| Crystal | Symmetry | Case | Theory | Cell volume per atom [Å³ per atom] |
|---|---|---|---|---|
| orthorhombic magnesium cobaltite (MgCo2O4) | No. 59 | (100)-plane biaxial strain: -2.4% | r2SCAN | 9.1 |